First-principles data

crystal; symmetry; system; theory; remark; result; lab value
ordered In0.6Al0.4P0.4As0.6; Imm2; +1.5% shear strain between [100] and [001]; DFT (r2SCAN); without LO-TO splitting; highest Γ-point phonon frequency 398 cm^-1; -
ScYPt2; P4/mmm; -; r²SCAN+SOC; -; atomic volume 19.3 Å3/atom; -
SiC; Cmmm; +1.6% biaxial strain in the (001) plane, other dimensions held; rev-vdW-DF2; -; "strain-induced change in total energy 6.288 meV/atom; mean in-plane stress (negative in compression) 4.265 GPa"; -
Pr2CuNi3B4; C222; -; DFT-PBEsol; -; atomic volume 12.3 Å3/atom; -
ordered AlP0.5Sb0.5; Cm; -; DFT (r2SCAN); -; ΔHf -0.45 eV/atom; -
NaAgAlF6; C2; -; DFT (r2SCAN); -; "density 3.825 g/cc; mean NN distance 1.899 Å; unit-cell parameter a 5.550 Å; b lattice parameter 9.060 Å; unit-cell parameter c 4.698 Å; lattice angle β of the conventional cell 92.51 °"; -
K3Al2GaSb3H3; Cm; -; DFT-PBEsol; -; B0 27 GPa; -
Hg2Zn3Se4Te; R3m; +1% biaxial strain in the (0001) plane; Stillinger-Weber (force field); without LO-TO splitting; highest Γ-point phonon frequency 313 cm^-1; -
Pd7Te; Fm-3m; -; DFT-PBEsol; -; "Hill-averaged Poisson ratio 0.406; isotropic aggregate VP 4.444 km s⁻¹; isotropic aggregate VS 1.772 km s⁻¹; elastic-constant Debye temperature TD 240.9 K"; -
ordered NiGe0.5Si0.5; Pmc21; -; r²SCAN+rVV10; -; ΔHf -0.37 eV/atom; -
Zr3Co; Cmcm; -; r²SCAN+SOC; -; calculated E_gap 0.00 eV; -
rutile VO2; P42/mnm; at 10 GPa; HSE12s; without LO-TO splitting; highest Γ-point phonon frequency 892 cm^-1; VO2 (low-temperature phase, P21/c) at ambient pressure: highest zone-centre phonon = 710 cm⁻¹ (infrared-active, E perpendicular to a_m, infrared spectroscopy)